[r²SCAN+rVV10//rev-vdW-DF2] the reaction Ir(CH2CHCHCH2)(Cp)* → Ir(CH2CHCHCH2)* + (Cp)* on Ir(111) (remark: this method puts whole depositions too far uphill): energy of reaction with all species adsorbed separately = -3.22 eV
[rev-vdW-DF2] the reaction CNH* → NH* + C* on Co/Si-terminated CoSi2(110) (remark: not checked against measurements): energy of reaction with all species adsorbed separately = -0.45 eV
[HSE06-D3(BJ)//r²SCAN+rVV10] Si0.5Ge0.5(100)-(2×1), with one H on each dimer atom, etch step Cl2(g) → Cl (on a further Si) + Cl (on a further Si), with the surface's Ge-Si and Ge-Si parted (the first reaction of Cl2 near the Ge-Ge back bond of (*Ge)2(*SiH)GeH), 1.22 nm² surface cell (remark: not checked against measurements; one random arrangement of the alloy; the path was followed in a higher electronic state): ΔE_rxn (separated reactants → product) = -1.25 eV
[r²SCAN+rVV10//rev-vdW-DF2] SiH2N(C(CH3)(NCH3))(CH3)* → Me-amd* + SiH2* on the Ru(0001) surface, Me-amd: N,N'-dimethylacetamidinate (remark: not checked against measurements): energy of reaction with all species adsorbed separately = -0.17 eV
[rev-vdW-DF2] CH2CHCH* → CHCHCH* + H* step on the Si-terminated IrSi(011) slab (axes b < a < c) (remark: not checked against measurements): energy of reaction with all species adsorbed separately = 0.18 eV
[ωB97M-V//r²SCAN+rVV10] amorphous HfO2 with 6.7 OH/nm², reaction O-H* + HfI4 → O-HfI3* + HI, 1.19 nm² supercell (remark: not checked against measurements; one patch of a glass that a learned potential made): energy of the adsorbed products relative to the separated reactants = -2.70 eV, E(separated products) − E(separated reactants) = -2.11 eV, reaction energy for desorption of the gaseous product = 0.59 eV
[optB88-vdW//r²SCAN+rVV10] amorphous SiO2 with 4.1 OH per nm², reaction Mo(CO)6 → Mo(CO)5* + CO at a full inhibitor layer of butyltrihydroxysilane (bound by Si(nBu)(OH)3 + H* → SiC4H11O2* + H2O; 2.8 per nm²), 1.45 nm² cell (remark: not checked against measurements; one patch of a glass that a learned potential made; the slab has a lower form): energy of the adsorbed products relative to the separated reactants = 0.96 eV, E(separated products) − E(separated reactants) = 1.41 eV
[rev-vdW-DF2 on r²SCAN+rVV10 geometries] amorphous Ta2O5, reaction Ta-O + H2 → Ta-H + H-O of one molecule with one Ta-O bond, at one 2.05 Å bond picked as typical, with the attacked Ta bonded to 6 O, and the leaving O to 3 Ta at angles of 108° and 124° to the bond (remark: the same calculation in r2SCAN+rVV10 missed its lab check on reaction energies; a learned potential made the glass; the search is unsure in glasses with a metal; reducing the cations instead may be far more favourable; the attacked bond doesn't fully break): ΔE_rxn (vs. free molecule + empty glass, negative = favourable) = 1.34 eV
[r²SCAN+rVV10] bare Mo(110), reaction MoO2Cl2 → MoO2Cl* + Cl* at a full inhibitor layer of butylphosphonic acid (bound by BuPO3H2 → PC4H10O3* + ½ H2; 5.9 per nm²), less one molecule per cell,, 1.54 nm² cell (remark: not checked against measurements; other bonds change too; the reference layer relaxed to a lower form): energy of the adsorbed products relative to the separated reactants = -1.74 eV
[HSE06-D3(BJ)//r²SCAN+rVV10] amorphous InGaZnO4 with 6.9 OH/nm², reaction O-H* + Ru(EtCp)2 → O-Ru(EtCp)* + EtCpH (Ru(EtCp)2 = bis(ethylcyclopentadienyl)ruthenium) at a full inhibitor layer of butanethiol (bound by BuSH + OH* → C4H9S* + H2O; 5.2 per nm²), less one molecule per cell,, 1.16 nm² supercell (remark: not checked against measurements; one patch of a glass that a learned potential made; the reference layer relaxed to a lower form; the slab has a lower form): E(separated products) − E(separated reactants) = 2.43 eV
[r²SCAN+rVV10//rev-vdW-DF2] elementary step CH3CH(CH3)NC(CH3)NC(CH3)CH3* → CH3CH(CH3)NC(CH3)NC(CH2)CH3* + H* on the Ni-terminated (100) surface of δ-Ni2Si (axes b < a < c) (remark: not checked against measurements): energy of reaction with all species adsorbed separately = -0.11 eV
[ωB97M-V//r²SCAN+rVV10] clean (0001)-oriented α-Al2O3 slab, etch step *OH + *OH → *O + H2O(g) (H2O forming from OH and a neighbouring OH; once the site has reacted with 2 HCl), 1.37 nm² surface cell (remark: not checked against measurements; the initial surface may have a lower form): energy change of reaction through to fully separated products = 2.89 eV, energy change of the surface reaction up to the adsorbed products, without desorption = 1.53 eV
[optB88-vdW//rev-vdW-DF2] SiCl2OC(CH3)(CHC(CH3)(O))* → acac* + SiCl2* on Co/Si-terminated CoSi(100), acac: acetylacetonate (remark: not checked against measurements): energy of reaction with all species adsorbed separately = 0.80 eV
[rev-vdW-DF2//r²SCAN+rVV10] Si(100)-2×1 with the dangling bond of every dimer atom saturated by one H, etch step F2(g) → F (on a further Si and a further Si) + F (on a further Si), with the surface's Si-Si and Si-Si parted (the first reaction of F2 near the Si-O back bond of (*O)(*Si)(*SiH)SiH; O inserted in one of its back bonds), 1.18 nm² surface cell (remark: not checked against measurements): ΔE (separated reactants → product) = -5.25 eV
[optB88-vdW//rev-vdW-DF2] *SiHN(C(CH3)(NCH3))(CH3) → *SiN(C(CH3)(NCH3))(CH3) + *H over Rh(111) (remark: not checked against measurements): energy of reaction with all species adsorbed separately = -0.14 eV
[ωB97M-V//r²SCAN+rVV10] amorphous Si3N4 with 4.3 NH2 and 4.3 NH per nm², reaction [C4H11O3Si]* + Mo(CO)6 → [C4H11O3Si]Mo(CO)5* + CO at a full inhibitor layer of butyltrihydroxysilane (bound by Si(nBu)(OH)3 + NH2* → SiC4H11O3* + NH3; 3.4 per nm²), less one molecule per cell,, 1.16 nm² cell (remark: not checked against measurements; its edge-sharing tetrahedra may be unusually reactive; one patch of a glass that a learned potential made; the reference layer relaxed to a lower form; the slab has a lower form): energy of the adsorbed products relative to the separated reactants = -0.05 eV